Calculated properties

- baddeleyite-type HfO2, Zr substitutional on Hf next to an Y substitutional on Hf (Zr_Hf–Y_Hf), charge +1, spin 1, about C1 symmetry, nucleus: Hf with 7 O at 2.08 to 2.15 Å, 2.15 Å from the atom with the most spin: PBEsol on HSE06 geometries (remark: the isotropic part lacks core polarization) ¹⁷⁷Hf Fermi contact hyperfine interaction -15.1 MHz, dipolar ¹⁷⁷Hf hyperfine coupling constant T (A∥ = a_iso + 2T) -0.11 MHz